{"formula": "Al_4 on hydroxylated monoclinic HfO2(-111), terminal OH density 2.3 nm⁻², bridging OH density 2.3 nm⁻²", "case": "most stable structure located, not reacted with the substrate", "xc": "PBEsol", "remark": "the same calculation in r2SCAN+rVV10 missed its lab check; rests on an intact structure that is metastable against reacting with the surface", "energy to detach one atom as an isolated adatom [eV]": 0.91, "energy to split into adsorbed clusters of 2 and 2 atoms [eV]": 1.38}
{"formula": "the gas-phase reaction MoCp2 + B(OH)(OSiH3)2 → MoH(OB(OSiH3)2)Cp2", "case": "second reactant: a molecular model of boron's hydroxyl; surface modeled: silica", "xc": "transition-state theory with Eckart tunneling on PBE0-D3(BJ)//ωB97X-D3(BJ)", "remark": "not checked against measurements; needs a change of spin, so may be far slower; another path, which needs no crossing of spins, may set the rate", "log10 of the rate constant in cm³ molecule⁻¹ s⁻¹ (100 °C, singlet path, high-pressure limit)": -21.7, "log10 of the rate constant in cm³ molecule⁻¹ s⁻¹ (200 °C, singlet path, high-pressure limit)": -20.6, "log10 of the rate constant in cm³ molecule⁻¹ s⁻¹ (300 °C, singlet path, high-pressure limit)": -19.9, "log10 of the rate constant in cm³ molecule⁻¹ s⁻¹ (400 °C, singlet path, high-pressure limit)": -19.3}
{"formula": "cubic platinum dialuminide", "sg": "Fm-3m", "case": "one S atom captured by the Pt monovacancy, vacancy creation plus S insertion beside 8 Al, H2S dissociating to supply S and give off H2, removed Pt at the pure element's chemical potential", "xc": "PBEsol on rescaled r²SCAN geometries", "remark": "not checked against measurements", "solution energy (without zero-point energy) [eV]": 1.22, "solution energy (with zero-point energy from r2SCAN) [eV]": 1.11}
{"formula": "amorphous gallium zinc oxide with an atomic Ga:Zn ratio of 1:5", "case": "Ga atom (bonded to 4 O at 1.82 to 1.89 Å) (the higher in coupling of 2 such), defect-free, melt-quenched sample 5", "xc": "LAK on r²SCAN geometries", "remark": "such values missed their lab check; a learned potential made the glass", "quadrupole coupling C_Q of ⁷¹Ga [MHz]": -13.1}
{"formula": "amorphous indium gallium zinc oxide with an atomic ratio of In:Ga:Zn = 3:2:1", "case": "O atom (bonded to 1 In and 2 Ga; to 2 In and 2 Ga without the defect; 2.20 Å from the defect) at interstitial H (charge -1; as a hydroxyl; nearest metals Zn at 2.4 Å, Zn at 2.6 Å, Ga at 2.7 Å, In at 2.7 Å and In at 3.0 Å)", "xc": "r2SCAN", "remark": "such values missed their lab check; a learned potential made the glass; metals trap two of the electrons, and in HSE06 such forms are almost never as stable as charge +1; includes a lasting rearrangement of the glass", "quadrupole coupling C_Q of ¹⁷O [MHz]": 4.35, "field-gradient asymmetry η": 0.84}
{"formula": "amorphous gallium zinc oxide with an atomic Ga:Zn ratio of 1:1", "case": "Ga atom (bonded to 4 O; 3.83 Å from the defect) at an O vacancy holding one H (charge -1; as H on metal; the missing O was bonded to 1 Ga and 2 Zn; nearest metals Zn at 1.5 Å, Zn at 2.1 Å, Ga at 2.7 Å, Ga at 2.9 Å and Ga at 3.4 Å)", "xc": "r2SCAN", "remark": "not checked against measurements; a learned potential made the glass; metals trap two of the electrons; without the cell's charged background, about 0.2 eV higher per unit of positive charge; with the core hole its sign may differ", "initial-state Ga 1s binding-energy shift (relative to its element's mean in the defect-free film) [eV]": 0.14, "initial-state Ga 1s binding-energy shift (relative to the same atom without the defect) [eV]": 0.12}
{"formula": "amorphous Ga-Zn oxide (Ga:Zn = 1:2)", "case": "Ga atom (with a share of the trapped electrons; neighbours O at 1.86, 1.92 and 1.96 Å; nearest metal Ga at 2.48 Å; 1.73 Å from the defect) at an O vacancy (charge 0; the missing O was bonded to 3 Ga; nearest metals Ga at 1.4 Å, Ga at 1.7 Å, Ga at 2.4 Å, Zn at 3.4 Å and Zn at 3.7 Å)", "xc": "LAK ΔSCF on r²SCAN geometries", "remark": "not checked against measurements; a learned potential made the glass; includes a lasting rearrangement of the glass", "core-level Ga 2p binding-energy shift (relative to its element's mean in the defect-free film) [eV]": -0.08}
{"formula": "Al(hfac)Cl2 adsorbed on Al/Cu-terminated θ-CuAl2(101)", "case": "hfac: hexafluoroacetylacetonate", "xc": "optB88-vdW//rev-vdW-DF2", "remark": "the same calculation in rev-vdW-DF2 missed its lab check on binding energies; the surface itself rearranges", "harmonic free energy of adsorption at 10 Pa (200 °C) [eV]": -0.49, "harmonic free energy of adsorption at 10 Pa (300 °C) [eV]": -0.19, "harmonic free energy of adsorption at 10 Pa (400 °C) [eV]": 0.11}
{"formula": "otherwise H-covered Si(001)-2×1", "case": "band of the Ge-N stretch of NH2 bonded to Ge (mixed with the wag of NH2 bonded to Ge; one mode per cell) at the reacting site after the step NH3(g) → NH2* + H* (at the two atoms of one dimer (bare Ge and bare Ge)), 2.4 nm² cell", "xc": "r²SCAN+rVV10", "remark": "the product may have lower forms", "mean length of the stretching bonds [Å]": 1.862, "Cartesian force constant between the bond's two atoms (along the bond) [eV/Å²]": 16.0, "share of the named motion in the band [%]": 64}
{"formula": "Si–O bond-breaking step in the wet etching of SiO2 (modeled by the Si(OSiH3)(OH)F-OSiH3 cluster) by aqueous HO2⁻ with retention of the etchant's O–O bond", "case": "3 additional explicit H₂O, etchant at 1 mol L⁻¹, associative reaction path", "xc": "LC-ωPBE-D3(BJ)/SMD//B3LYP-D4", "remark": "this method missed its lab check", "Gibbs energy barrier at 25 °C (largest rise from the reactants or any minimum reached first) [kJ/mol]": 70.4, "log10 of the Eyring rate per bond in s⁻¹ (25 °C, 1 mol/L of etchant)": 0.5}
{"formula": "aluminum nitride", "case": "osmium at the aluminum position (Os_Al), spin-polarized, total moment 3 μB at charge state -2 and 2 μB at charge state -3", "xc": "HISS", "remark": "such values missed their lab check", "relaxation energy (charge -2, from the geometry of charge -3) [eV]": 1.00, "Huang Rhys factor (charge -2, from the geometry of charge -3)": 43, "effective phonon energy (charge -2, along the -2/-3 configuration coordinate) [meV]": 19, "relaxation energy (charge -3, from the geometry of charge -2) [eV]": 1.03, "Huang Rhys factor (charge -3, from the geometry of charge -2)": 37, "effective phonon energy (charge -3, along the -2/-3 configuration coordinate) [meV]": 23}
{"formula": "cleavage of the Si–N bond of the silicon nitride cluster model Si(NH2)2(OH)-NHSiH3 by HF in aqueous solution", "case": "6 additional explicit H₂O, etchant at 1 mol L⁻¹, associative reaction path", "xc": "PBE0-D3(BJ)/SMD//B3LYP-D4", "remark": "this method missed its lab check; in ωB97M-V/SMD it lies below a neighboring minimum, so is no barrier from that side", "Gibbs energy of the sixth transition state relative to the separated reactants (H transfer, 25 °C) [kJ/mol]": -30.6}
{"formula": "hexagonal zirconium", "sg": "P63/mmc", "case": "Mn impurity", "xc": "r2SCAN", "remark": "this method missed its lab check", "equilibrium activation energy of diffusion as an interstitial, from its most stable site [eV]": 1.80}
{"formula": "Q³ α-cristobalite SiO2(101) surface (4.9 SiOH nm⁻²)", "case": "gain peak (mostly the antisymmetric N-C stretch of CH2 bonded to C and N; the higher in wavenumber of 2 such) in the infrared difference spectrum (after less before, reacting groups only, field normal to the surface, 20 cm-1 line width) of the step O-H* + Hf(NEt2)4 → O-Hf(NEt2)3* + HNEt2, computational cell 1.6 nm² in area", "xc": "r²SCAN+rVV10", "remark": "not checked against measurements; the product may have lower forms", "infrared intensity gained (per cell, as that of one line of the same height) [km/mol]": 23}
{"formula": "Cl diffusion in bulk W", "xc": "RPBE", "remark": "the same calculation in r2SCAN missed its lab check", "activation energy including any defect formation [eV]": 3.87}
{"formula": "OH on Ir(111) at an initial Cp coverage of 1.9 nm⁻²", "case": "slab area 1.61 × 10⁻¹⁴ cm² per cell", "xc": "rev-vdW-DF2", "remark": "the layer has a lower arrangement that the search missed", "shortest bond from adsorbate O to surface Ir [Å]": 2.02, "O-H bond length within the adsorbate [Å]": 0.98}
{"formula": "θ-aluminium oxide", "sg": "C2/m", "case": "fluorine–hydrogen defect pair (F_O–H_i), charge +1, spin 1/2, on the O site with 3 Al at a mean 1.83 Å, about C1 symmetry, nucleus: O with 3 Al at 1.73 to 1.84 Å, 2.51 Å from the atom with the most spin", "xc": "HSE06", "remark": "this charge is never the stable one", "isotropic ¹⁷O hyperfine coupling a [MHz]": -37.8, "axial ¹⁷O hyperfine coupling b (A∥ = a + 2b) [MHz]": -7.81, "quadrupole coupling eQVzz/h of ¹⁷O [MHz]": 3.53, "field-gradient asymmetry η": 0.28, "net spin on the atom (in its Voronoi cell) [electrons]": 0.046, "net s spin on the atom (in its PAW sphere) [electrons]": 0.004}
{"formula": "outward hopping of N atoms at the NiAl(110) surface with Al/Ni termination", "case": "4 N adatoms per cell (5.7 per nm²), the least tightly bound one going from its lowest-energy absorbed state 2.15–4.3 Å deep to the lowest-energy one up to 2.15 Å deep, the rest staying on the surface", "xc": "rev-vdW-DF2", "remark": "not checked against measurements", "overall barrier (without zero-point energy) [eV]": 0.09, "zero-point correction to the barrier [eV]": -0.02, "rate prefactor (300 °C) [s⁻¹]": 7.7e+12}
{"formula": "abstraction reaction ZrF4 + GeH3 → ZrF3 + GeH3F in the gas phase", "xc": "transition-state theory with Eckart tunneling on r²SCAN-D4//ωB97X-D3(BJ)", "remark": "not checked against measurements", "log10 of the rate constant in cm³ molecule⁻¹ s⁻¹ (100 °C, high-pressure limit)": -27.1, "log10 of the rate constant in cm³ molecule⁻¹ s⁻¹ (200 °C, high-pressure limit)": -23.3, "log10 of the rate constant in cm³ molecule⁻¹ s⁻¹ (300 °C, high-pressure limit)": -21.0, "log10 of the rate constant in cm³ molecule⁻¹ s⁻¹ (400 °C, high-pressure limit)": -19.5}
{"formula": "4H-silicon carbide", "case": "scandium–vacancy defect pair (Sc_Si–V_C), 4H polytype, charge 0, spin 1/2, on the hexagonal site of C and the quasi-cubic site of Si, about Cs symmetry, nucleus: Si with 4 C at 1.88 to 1.91 Å, 3.0 Å from the atom with the most spin", "xc": "PBEsol on HSE06 geometries", "net spin on the atom (in its Voronoi cell) [electrons]": 0.022}
{"formula": "amorphous indium gallium zinc oxide with an atomic ratio of In:Ga:Zn = 1:3:6", "case": "Ga atom (with a share of the trapped electrons; neighbours O at 1.86, 1.87 and 1.94 Å; nearest metal Ga at 2.47 Å; 3.95 Å from the defect) at interstitial H (charge -1; as a hydroxyl; nearest metals Zn at 2.4 Å, In at 2.6 Å, Ga at 2.6 Å, Ga at 2.6 Å and Zn at 2.7 Å)", "xc": "r2SCAN", "remark": "not checked against measurements; a learned potential made the glass; metals trap two of the electrons, and in HSE06 such forms are almost never as stable as charge +1; without the cell's charged background, about 0.2 eV higher per unit of positive charge; with the core hole its sign may differ", "initial-state Ga 1s binding-energy shift (relative to its element's mean in the defect-free film) [eV]": -0.42, "initial-state Ga 1s binding-energy shift (relative to the same atom without the defect) [eV]": -0.16}
{"formula": "half-reaction [Sn(HPO4)(OH)3(H2O)2]⁻(aq) + 2 H⁺(aq) + 2 e⁻ → [Sn(HPO4)(OH)(H2O)]⁻(aq) + 3 H2O", "case": "ligand, in any protonation state: phosphate", "xc": "LC-ωPBE-D3(BJ)/SMD//B3LYP-D4 with no outer waters", "remark": "the same calculation in ωB97M-V/SMD missed its lab check; the method's mean absolute error on like measurements is 0.44 V", "standard reduction potential vs SHE [V]": 0.24}
{"formula": "amorphous gallium zinc oxide with an atomic Ga:Zn ratio of 2:1", "case": "Zn atom (bonded to 4 O at 1.89 to 2.41 Å), defect-free, melt-quenched sample 7", "xc": "LAK on r²SCAN geometries", "remark": "such values missed their lab check; a learned potential made the glass", "quadrupole coupling C_Q of ⁶⁷Zn [MHz]": 35.5}
{"formula": "cassiterite (stannic oxide)", "case": "silver at the tin position (Ag_Sn), spin-polarized, total moment 1 μB at charge state 0 and 2 μB at charge state -1", "xc": "DD-r²SCAN", "mass-weighted displacement ΔQ between the charge states (0/-1) [amu^½ Å]": 1.53, "largest displacement of an atom between the charge states (0/-1) [Å]": 0.12}